Simulation summary

crystal	space group	theory	result
ZnGaCl4	P-1	r2SCAN+rVV10	hole effective mass along a direction 6° from [011] 3.8 m₀; hole effective mass at 2° from the normal to the bc plane 8.0 m₀; hole effective mass along a direction 23° from [01−1] 13 m₀
K4Mo3O7(O2)4·2H2O	P-1	r2SCAN + spin-orbit coupling	r²SCAN bandgap including SOC 2.74 eV